Computed values

Q: What does PBE0-D3(BJ) give for gaseous La(NHMe)3?
A: The d(La-N), centre to ligand is 2.270 angstrom, the IAO atomic charge at the La centre is 1.13 e and the q_Bader(La), central atom is 2.02 e.